Simulation summary

intermetallic MgPtAgIn [F-43m] by r2SCAN → interband contribution to ε2 at 3 eV 14, interband contribution to ε2 at 5 eV 5.0
TmYH2Br4 [P-6m2] by r2SCAN+rVV10 → distance between the nearest thulium and hydrogen atoms 2.18 Å, distance between the nearest yttrium and hydrogen atoms 2.18 Å, distance between the nearest thulium and bromine atoms 2.88 Å, distance between the nearest yttrium and bromine atoms 2.91 Å
intermetallic TaNi12Ga3 [P4/mmm] by r2SCAN → number of electrons in occupied 4p states per Ga atom 2.5, centroid of the occupied Ga 4p PDOS (EF = 0) -4.32 eV
lanthanum gallium aluminum oxide (La2GaAlO6) [C2/m] by r2SCAN shifted to the HSE06 gap → refractive index extrapolated to infinite wavelength 2.04, clamped-ion dielectric permittivity ε(∞) 4.17, refractive index at 589 nm 2.08, optical birefringence (λ → ∞) 0.031, optical anisotropy Δn (589 nm) 0.032, reciprocal dispersive power 45
intermetallic Y3Co4Al4 [I-43m] by r2SCAN → number of electrons in occupied 4d states per Y atom 2.2, centroid of the occupied Y 4d PDOS (EF = 0) -2.13 eV, number of electrons in occupied 3d states per Co atom 8.0, centroid of the occupied Co 3d PDOS (EF = 0) -1.72 eV, number of electrons in occupied 3p states per Al atom 2.3, centroid of the occupied Al 3p PDOS (EF = 0) -2.41 eV
AgBiO(AsO4) [C2/c] by r2SCAN → electric field gradient Vzz at Ag 10.8 ×10²¹ V/m², η of the EFG at Ag 0.88, electric field gradient Vzz at Bi -42.5 ×10²¹ V/m², η of the EFG at Bi 0.28, absolute value of eQV_zz/h at the bismuth nucleus 433 MHz, position of the highest-frequency peak in the bismuth NQR spectrum 71.7 MHz
La2Au [Pnma] by r2SCAN → distance between the nearest lanthanum and gold atoms 3.05 Å
LaPd8Au4 [I4/mmm] by r2SCAN → ΔEf -0.3 eV/atom